DFT results

We ran RPA, on RPBE's structures on a (01-12)-oriented rhombohedral AgAu surface [R-3m, #166] and found that its adsorption energy of CO in the RPA is -0.12 eV.

We ran RPA, on RPBE's structures on the (111) surface of HfRh2Au [P4/mmm] and found that its adsorption energy of CO in the RPA is -1.79 eV.

We ran RPA, on RPBE's structures on a (112)-oriented D022 TiAl3 surface [I4/mmm, #139] (sites: 2) and found that its adsorption energy of CO in the RPA is -1.13 eV.

When the (0001) surface of SrCu [P63/mmc] is calculated with RPA, on RPBE's structures, the adsorption energy of CO in the RPA is -0.35 eV.

We ran the study of adsorption in the RPA (on RPBE's orbitals and r2SCAN+rVV10's structures) on a (11-20)-oriented wurtzite MgTe surface (sites: 1) and found that its adsorption energy of CO in the RPA is -0.32 eV.

When a (0001)-oriented trigonal Zr6CN2 surface [P-31m, #162] is calculated with RPA, on RPBE's structures, the adsorption energy of CO in the RPA is -2.44 eV.

We ran RPA, on RPBE's structures on the (001) surface of Rh3SnTe5 [P2/m] (sites: 1) and found that its adsorption energy of CO in the RPA is -0.85 eV.

When a (0001)-oriented hexagonal PrNiSb surface [P6_3/mmc, #194] is calculated with RPA, on RPBE's structures, the adsorption energy of CO in the RPA is -2.01 eV.

When the (10-11) surface of Li4GaGe [P6/mmm] is calculated with RPA, on RPBE's structures, the adsorption energy of CO in the RPA is -0.52 eV.

We ran RPA, on RPBE's structures on the (10-14) surface of ScZrCN [R3m] and found that its adsorption energy of CO in the RPA is -1.37 eV.

We ran RPA, on RPBE's structures on a (0001)-oriented rhombohedral Mg2Co3Si surface [R-3m, #166] and found that its adsorption energy of CO in the RPA is -1.08 eV.

When a (101)-oriented orthorhombic LuMnRu surface [Imma, #74] (sites: 1) is calculated with RPA, on RPBE's structures, the adsorption energy of CO in the RPA is -2.03 eV.

When the (110) surface of V [Im-3m] (sites: 2) is calculated with RPA, on RPBE's structures, the adsorption energy of CO in the RPA is -2.38 eV.

When a (001)-oriented orthorhombic Mg2Rh3P3 surface [Immm, #71] (sites: 1) is calculated with RPA, on RPBE's structures, the adsorption energy of CO in the RPA is -0.34 eV.

We ran RPA, on RPBE's structures on the (001) surface of Ni2AlSi [P21] and found that its adsorption energy of CO in the RPA is -1.12 eV.

We ran RPA, on RPBE's structures on a (110)-oriented orthorhombic InGa2N3 surface [Cmc2_1, #36] (sites: 1) and found that its adsorption energy of CO in the RPA is -0.31 eV.

When a (0001)-oriented rhombohedral Hf3O surface [R-3c, #167] is calculated with RPA, on RPBE's structures, the adsorption energy of CO in the RPA is -2.63 eV.

We ran RPA, on RPBE's structures on a (0001)-oriented hexagonal V2InC surface [P6_3/mmc, #194] and found that its adsorption energy of CO in the RPA is -1.92 eV.

When the (0001) surface of Sr2IrZn [R3m] is calculated with RPA, on RPBE's structures, the adsorption energy of CO in the RPA is -0.79 eV.

When a (110)-oriented C11b HfPd2 surface is calculated with RPA, on RPBE's structures, the adsorption energy of CO in the RPA is -0.79 eV.

We ran RPA, on RPBE's structures on a (001)-oriented tetragonal Pd5Au2Ga surface [I4/mmm, #139] and found that its adsorption energy of CO in the RPA is -1.24 eV.

When the (100) surface of Ni3InN [Pm-3m] is calculated with RPA, on RPBE's structures, the adsorption energy of CO in the RPA is -1.33 eV.

When a (010)-oriented orthorhombic Dy2Ni2Tl surface [Cmmm, #65] is calculated with RPA, on RPBE's structures, the adsorption energy of CO in the RPA is -1.81 eV.

We ran RPA, on RPBE's structures on the (010) surface of Dy2GaSi [P21/m] and found that its adsorption energy of CO in the RPA is -1.72 eV.

When a (0001)-oriented hexagonal Rh6Sn4B surface [P6_3/mmc, #194] (sites: 2) is calculated with RPA, on RPBE's structures, the adsorption energy of CO in the RPA is -1.84 eV.

When a (001)-oriented orthorhombic Ca2GaSi surface [Amm2, #38] is calculated with RPA, on RPBE's structures, the adsorption energy of CO in the RPA is -0.23 eV.

We ran RPA, on RPBE's structures on a (110)-oriented half-Heusler MgNiBi surface (sites: 2) and found that its adsorption energy of CO in the RPA is -1.43 eV.

When a (010)-oriented monoclinic La2RuZn surface [P2_1/m, #11] is calculated with RPA, on RPBE's structures, the adsorption energy of CO in the RPA is -2.33 eV.

We ran RPA, on RPBE's structures on a (001)-oriented orthorhombic TaNb2Au surface [Cmmm, #65] and found that its adsorption energy of CO in the RPA is -0.88 eV.

When a (001)-oriented tetragonal LaNiRuGe2 surface [I-4m2, #119] is calculated with RPA, on RPBE's structures, the adsorption energy of CO in the RPA is -0.42 eV.

When the (010) surface of MgCoSi2 [Cmcm] is calculated with RPA, on RPBE's structures, the adsorption energy of CO in the RPA is -0.45 eV.

When a (11-20)-oriented trigonal V2Ru3Be surface [P-3m1, #164] (sites: 2) is calculated with RPA, on RPBE's structures, the adsorption energy of CO in the RPA is -1.72 eV.